Computed values

Calculations on TaCl5 adsorbed on fluorinated bixbyite In2O3(111), with 3.4 bridging F per nm² (coverage 0.56 per nm², intact) with ωB97M-V//r²SCAN+rVV10 (remark: not checked against measurements; a bond of the surface opens) yield an energy of adsorption, negative when adsorption is favorable of -2.40 eV.
With rev-vdW-DF2//r²SCAN+rVV10, we obtain for CH₄ on the fluorinated hexagonal La₂O₃(0001) surface (F coverage 15.0 per nm²) (associative (non-dissociative) adsorption at 0.83 nm⁻²) (remark: not checked against measurements; one of several forms of this termination; the surface is metastable, as it has a lower form) an energy of adsorption, negative when adsorption is favorable of -0.16 eV.
With r²SCAN+rVV10//rev-vdW-DF2, we obtain for Ru(MeCp)2 adsorbed on Ru(0001) precovered with 7.5 O per nm² (simulation cell of 1.59 nm² in the surface plane) (remark: the same calculation in rev-vdW-DF2 missed its lab check on clean surfaces) an Ead (negative = bound) of -1.66 eV and a weakening of adsorption relative to the clean surface (positive if weaker) of -0.02 eV.
Calculations on F adatom on Al-terminated Al₃Ti(110) at an F precoverage of 15.0 nm⁻² (simulation cell of 1.4 nm² in the surface plane) with optB88-vdW//rev-vdW-DF2 (remark: the same calculation in rev-vdW-DF2 missed its lab check on clean surfaces; the surface itself rearranges; the layer rearranges into a higher form than its reference, and a lower one may exist; an adsorbed state may be short-lived; the layer has a lower arrangement that the search missed; may include a further rebuilding of the surface) yield an Ead (negative = bound) of -5.32 eV and a weakening of adsorption relative to the clean surface (positive if weaker) of 0.08 eV.
Calculations on AlI₃ coadsorbed with a pre-existing Cp adlayer (3.7 per nm²) on Al/Ni-terminated NiAl(110) (simulation cell of 1.64 nm² in the surface plane) with RPBE//rev-vdW-DF2 (remark: the same calculation in rev-vdW-DF2 missed its lab check on clean surfaces; an adsorbed state may be short-lived; it may split as it lands) yield an Ead (negative = bound) of -0.34 eV.
Calculations on SiH₂I₂ adsorbed on Si-terminated CoSi₂(111) precovered with 0.7 iPr-dad per nm² (1.49 nm² cell, iPr-dad: 1,4-diisopropyl-1,4-diazabutadiene) with r²SCAN+rVV10//rev-vdW-DF2 (remark: the same calculation in rev-vdW-DF2 missed its lab check on clean surfaces) yield an Ead (negative = bound) of -0.66 eV.
With r²SCAN+rVV10//rev-vdW-DF2, we obtain for (CH3)3CNH2 adsorbed on Ir(111) precovered with 1.9 hfac per nm² (1.61 nm² cell, hfac: hexafluoroacetylacetonate) (remark: the same calculation in rev-vdW-DF2 missed its lab check on clean surfaces) an Ead (negative = bound) of -2.37 eV.
Calculations on ZnEt2 adsorbed on bare zinc-blende ZnS(110) (associative (non-dissociative) adsorption at 0.82 nm⁻²) with RPBE-D3//r²SCAN+rVV10 (remark: the same calculation in r2SCAN+rVV10 missed its lab check) yield an energy of adsorption, negative when adsorption is favorable of -0.81 eV.
With rev-vdW-DF2, we obtain for SiH3Cl adsorbed on Co/Si-terminated CoSi(100) precovered with 1.3 iPr-amd per nm² (1.56 nm² cell, iPr-amd: N,N'-diisopropylacetamidinate) (remark: this method missed its lab check on clean surfaces; it may split as it lands) an Ead (negative = bound) of -1.68 eV.
Calculations on RuCp2 adsorbed on α-cristobalite SiO2(101) with 4.9 OCH3 per nm² (associative (non-dissociative) adsorption at 0.61 nm⁻²) with rev-vdW-DF2//r²SCAN+rVV10 (remark: not checked against measurements; distant slab atoms move, so it may depend on the cell's size) yield an energy of adsorption, negative when adsorption is favorable of -0.45 eV.
Calculations on HCHO adsorbed on Mo(110) precovered with 6.2 I per nm² (1.12 nm² cell) with optB88-vdW//rev-vdW-DF2 (remark: the same calculation in rev-vdW-DF2 missed its lab check on clean surfaces) yield an Ead (negative = bound) of -1.41 eV and a weakening of adsorption relative to the clean surface (positive if weaker) of 0.92 eV.
Calculations on ZrCp(NMe2)3 adsorbed on bare GaAs(110) (coverage 0.74 per nm², intact) with r²SCAN+rVV10 (remark: this method missed its lab check) yield an energy of adsorption, negative when adsorption is favorable of -1.56 eV.
With r²SCAN+rVV10//rev-vdW-DF2, we obtain for CO on the Si-terminated IrSi(011) surface (axes b < a < c) with a precoverage of 15.3 Si per nm² (simulation cell of 1.57 nm² in the surface plane) (remark: the same calculation in rev-vdW-DF2 missed its lab check on clean surfaces; the surface itself rearranges; the layer is metastable) an Ead (negative = bound) of -1.32 eV and a weakening of adsorption relative to the clean surface (positive if weaker) of 0.30 eV.
Calculations on MoCl₅ adsorbate on a bare m-HfO₂(001) slab (associative (non-dissociative) adsorption at 0.95 nm⁻²) with rev-vdW-DF2//r²SCAN+rVV10 (remark: not checked against measurements; the surface is metastable, as it has a lower form) yield an energy of adsorption, negative when adsorption is favorable of -3.12 eV.
Calculations on Si₂H₆ adsorbed on the Si-terminated Mo₃Si(110) surface pre-covered by 7.4 Br nm⁻² (simulation cell of 1.35 nm² in the surface plane) with rev-vdW-DF2 (remark: this method missed its lab check on clean surfaces) yield an Ead (negative = bound) of -0.30 eV.
Calculations on O₂ on bare germanium(111), (2×2) with adatoms and rest atoms (associative (non-dissociative) adsorption at 0.60 nm⁻²) with rev-vdW-DF2//r²SCAN+rVV10 (remark: the same calculation in r2SCAN+rVV10 missed its lab check; at best metastable, as a reacted form is lower in r2SCAN+rVV10; a bond of the surface opens) yield an energy of adsorption, negative when adsorption is favorable of -0.87 eV.